First-principles data

O vacancy near the interface of orthorhombic Hf0.5Zr0.5O2(100) on amorphous Al2O3, 0.0 Å into the amorphous Al2O3 from interface 1
functional: DFT-HSE06
remark: one site in one model; shallow levels aren't counted; a lower structure may be missing
preferred charge state with EF at the top of the valence band of orthorhombic Hf0.5Zr0.5O2: 2 e
most stable charge state for EF at the conduction band minimum of orthorhombic Hf0.5Zr0.5O2: -1 e